Within PBEsol, TaTiSi4(010) surface (space group Amm2, #38) (film 7.1 angstroms in thickness) is found to have a mean density of states in a window of roughly ±0.2 eV centred on EF of 0.478 states/eV per atom. Within HSE06, ordered Ge0.5Si0.5O2(100) surface (space group P-42_1m, #113) (film 8.7 angstroms in thickness) is found to have a CBM depth below vacuum of 5.05 eV. The neutral V_{Pb} defect in CdPbSSe (space group R3m, #160) (28-atom host supercell) was studied in rVV10, where its mean radial shift ⟨Δr⟩ of the defect's first neighbours (negative if inward) equals -0.414 Å and its displacement d_max of the most displaced host atom equals 0.427 Å. The neutral V_{N} defect in ZrHfCN (space group R3m, #160) (28-atom host supercell) was studied in r²SCAN, where its mean density of states in a window of roughly ±0.4 eV centred on EF equals 0.220 states/eV per atom.